Simulation summary

Ba4AsSe2 (space group Cmcm, No. 63), (010) surface, 15.1 Å thick by DFT-r2SCAN → surface formation energy 0.47 J/m²
MoReS2Te2 (space group Imm2), (110) surface, 15.0 Å film by vdW-DF-cx (remark: doubtful: it includes the strain energy of another functional's geometry) → surface formation energy 0.74 J/m²
BeZn2SeTe2 (space group P3m1), (11-20) surface, 8.2 Å film by PET-OMAD-S (machine-learned potential) → surface formation energy 0.34 J/m²
ordered AlP0.5As0.25Sb0.25 (space group P3m1, No. 156), (11-20) surface, 10.0 Å thick by r2SCAN+rVV10 → surface formation energy 0.78 J/m²
CsCdZn3As3 (space group Pmm2), neutral Zn vacancy (site 3 of 3), 32-atom cell, from the pure elements by r2SCAN+rVV10 → ΔEf 1.31 eV
Sr2NiH4 (space group I4/mmm, No. 139) by PBEsol+DMFT → theoretical VBM–CBM gap 0.30 eV
Au12CuIn3 (space group P4/mmm, No. 123), neutral missing Au atom (site 2 of 5), 32-atom supercell, referenced to the pure elements by DFT-r2SCAN → ΔEf 0.18 eV
InGa5Se5S (space group Cm, No. 8) by DFT (LDA) → hole eff. mass (directional harmonic avg.) 0.239 m₀
Co2Ge (space group P4/nmm, No. 129) by r2SCAN+rVV10 → net magnetic moment μ 0.80 μB/atom
Ti2NbMn3 (space group P4/mmm, No. 123), neutral missing Mn atom (next to 4 Nb and 4 Ti), 24-atom supercell by PBEsol+DMFT → maximum PM-phase persistent d-shell moment 1.772 μB, maximum short-time (τ = 0) d-shell moment 2.580 μB
LiAuS2 (space group C2/m, No. 12), (010) surface, 12.4 Å thick by SCAN → theoretical VBM–CBM gap 0.68 eV
cubic CaSiO3 perovskite (space group Pm-3m), Mo substituting for Si, 1 in 8 by DFT-r2SCAN → net magnetic moment of the simulation cell (spin only) 2 μB
Zn7SeTe6 (space group R3m, No. 160), Sb-for-Te substitution (site 4 of 6), 1 of 18 replaced by N12 (remark: doubtful: the moment doesn't fit the electron count, so bands are partly filled on this k-mesh) → theoretical largest energy gap near the Fermi level 0.456 eV, theoretical energy gap between occupied and unoccupied states 0.000 eV
NiAs-type ScTe, W-for-Sc substitution, doped with 25% tungsten by DFT-HSE06 → DOS within ~0.4 eV of EF 0.477 states/eV per atom
Rh2AgAu3Zn6 (space group I4mm, No. 107) by DFT-PBEsol → bulk elastic modulus 149 GPa
Y5Ge3O (space group P6_3/mcm, No. 193), Lu-for-Y substitution (8-fold site), 1 of 20 replaced by DFT-r2SCAN → DOS within ~0.4 eV of EF 0.378 states/eV per atom